Calculated properties

## non-crystalline In–Ga–Zn oxide with [In]:[Ga]:[Zn] = 5:1:6, O atom (bonded to 2 In and 2 Zn; 3.49 Å from the defect) at an O vacancy (charge 0; the missing O was bonded to 3 In and 1 Zn; nearest metals In at 1.5 Å, Zn at 1.8 Å, In at 2.3 Å, In at 2.9 Å and Zn at 3.3 Å)
r²SCAN results
remark: not checked against measurements; a learned potential made the glass; with the core hole its sign may differ
O 1s binding energy shift without final-state effects, relative to the O average in the defect-free film: 0.41 eV
initial-state O 1s core-level binding energy shift relative to the same atom in the defect-free structure: 0.08 eV

## the gas-phase reaction ZrCl3(NEtMe) → ZrCl2(NEtMe) + Cl
CCSD(T)//PBE0-D3(BJ) results
remark: not checked against measurements
bond dissociation enthalpy (BDE) at 298 K: 483.2 kJ mol⁻¹

## polar orthorhombic (Pca21) Hf0.5Zr0.5O2 with Ge on 6.25% of the cation sites, (111) film at -1% biaxial strain, one quasi-random Hf15Zr15Ge2O64 cell, lowest unconstrained path found for polarization reversal in 32 formula units
r²SCAN results
remark: not checked against measurements
polarisation switching barrier: 11.0 meV per formula unit

## the aqueous cleavage of the Si-N bond of Si(NH2)3-NHSiH3 (a cluster model of silicon nitride) by NH2O⁻, 3 further explicit waters, etchant at 1 mol/L, associative path
r2SCAN-D4/SMD//B3LYP-D4 results
remark: this method missed its lab check; in ωB97M-V/SMD it lies below a neighboring minimum, so is no barrier from that side
ΔG(separated reactants → Si-N cleavage TS3) at 25 °C: 52.0 kJ mol⁻¹

## gas-phase ion-pair formation e⁻ + WF5(NHtBu) → WF5⁻ + NHtBu⁺ (rearranged) + e⁻
B2GP-PLYP-D3(BJ)//ωB97X-D3(BJ) results
remark: not checked against measurements
thermodynamic threshold energy at 0 K: 6.13 eV

## diamond cubic Si, Znᵢ, q = +1, spin S = 1/2
r²SCAN results
Zn–Si distance to the 4 nearest Si neighbors: 2.46 Å
spring constant along the Zn–Si axis for each of the 4 nearest Si atoms: 4.1 eV/Å²
zinc–silicon separation for the 5th to 10th closest neighbouring silicon atoms: 2.76 Å
bond-stretching force constant k between Zn and its 5th through 10th closest Si atoms: 1.4 eV/Å²

## wurtzite ZnO in P6₃mc, No. 186, Hᵢ, charge +1, C3v symmetry, local vibrational mode: the highest of 3, mainly a stretch of O-H
PBEsol at r2SCAN's lattice results
ν_harm: 3539 cm⁻¹

## gas-phase dissociation B(OEt)2 → B(OEt) + OEt
ωB97M-V//ωB97X-D3(BJ) results
remark: not checked against measurements; a structure keeps a stray imaginary mode
bond dissociation energy at 0 K: 3.40 eV

## zinc-blende GeSi in F-43m, In on Si's site, ordered model, charge -1
PBEsol results
direction-independent on-site spring constant k of indium: 10.3 eV/Å²

## β-Si₃N₄, Re(Si), spin-polarized, total moment 1 μB at charge state -4 and 2 μB at charge state -5, not the lowest-energy structure but a metastable one at charge state -5
HSE06 results
remark: one charge is never the lowest (negative U); an unsure charge correction; one charge would lose its carrier to a band; such energies were too low in their lab check
vertical absorption energy for exciting an electron from the defect at charge -5 to the conduction band: 0.84 eV
vertical luminescence energy for valence-band hole capture, initial defect charge -5: 4.92 eV

## the gas-phase dissociative ionization e⁻ + Ni(CO)2(N2) → Ni(CO)2 + N2⁺ + 2 e⁻
r2SCAN-D4//ωB97X-D3(BJ) results
remark: not checked against measurements
thermodynamic threshold energy at 0 K: 16.44 eV

## SiC in P63mc, Ni on Si's site at the C core of the basal 30° Shockley partial, 4H polytype, Burgers vector 1/3⟨1-100⟩, line along ⟨11-20⟩, glide plane (0001), core structure: glide set, with its core atoms paired along the line, one defect per 12.3 Å of line
r²SCAN results
shortest interatomic distance from Ni in the bulk crystal (charge state -1): 1.97 Å
Löwdin atomic charge on Ni in the bulk (q = -1): 1.12 e
Hirshfeld-projected atomic moment of nickel in the bulk for defect charge -1: 1.58 μB

## gaseous LuCl, name: lutetium monochloride
CCSD(T)//ωB97X-D3(BJ) results
remark: not checked against measurements; includes a large, rough spin-orbit shift
vertical EA: 0.35 eV

## a free-standing (100) film of 8 cation layers cut from tetragonal (P42/nmc) ZrO2, indexed on a 3.6 × 3.6 × 5.2 Å cell, with 5 H2O taken up on each face per 37 Å² cell
r2SCAN+rVV10 results
remark: not checked against measurements; some molecules are loosely bound and turn easily; sensitive to the arrangement of H
unsigned vacuum potential jump ΔV_vac between opposite faces: 0.01 eV

## the gas-phase protolysis CuCl + HI → CuI + HCl
ωB97X-D3(BJ) results
ΔS of reaction at 1 bar and 298 K: -1.4 J/(mol K)
change in zero-point energy on reaction: 2.8 kJ mol⁻¹

## third transition state (TS3) in the mechanism by which HF breaks the Al–Sb bond of Al(OH)₂(H₂O)-SbH₂ (a cluster representing AlSb) in water, 3 further explicit waters, etchant at 1 mol/L, a path on which the metal first binds the new group; at this point: H transfer
ωB97M-V/SMD//B3LYP-D4 results
IAO atomic charge at the Al centre: 1.63 e
net atomic charge of the leaving Sb from IAO population analysis: -0.22 e